DFT results

| formula | space group | functional | remark | result |
|---|---|---|---|---|
| CaLa3Sn2 | Ibam | r2SCAN | metallic, and in good metals electrons carry most of the heat | bulk over shear modulus 1.69; longitudinal sound speed 3.77 km/s; transverse sound speed 2.17 km/s; mean sound speed 2.41 km/s; Debye temperature 221 K; minimum lattice thermal conductivity 0.43 W/(m K) |
| C$_{4}$SbZr$_{6}$ | Cmcm | r2SCAN | - | mean Bader basin volume (Zr) 13.7 Å³; mean Bader basin volume (C) 15.4 Å³; mean Bader basin volume (Sb) 29.9 Å³ |
| PdZn$_{2}$Zr$_{3}$ | P4mm | r2SCAN | - | volume 18.6 Å³ per atom |
| Ta2Pt9Zn | P4/mmm | r2SCAN | - | theoretical band gap 0.00 eV |
| NiCr2S4 | C2/m | r2SCAN shifted to the HSE06 gap | - | refractive index at long wavelengths 3.41; electronic permittivity 11.6; refractive index at 589 nm 3.88; birefringence at long wavelengths 0.238; birefringence at 589 nm 0.708; onset of direct absorption at 1 per μm 1.65 eV |
| m-LaO$_{4}$V | - | r2SCAN | - | elastic constant (C46) -11.3 GPa |
| O$_{6}$Sr$_{2}$TmW | C2/m | r2SCAN+U | - | nearest neighbours (W–O) 1.92 Å; nearest neighbours (Tm–O) 2.18 Å; nearest neighbours (Sr–O) 2.54 Å |
| BaCuPo2O7 | Ama2 | HSE06 | - | theoretical band gap 1.67 eV |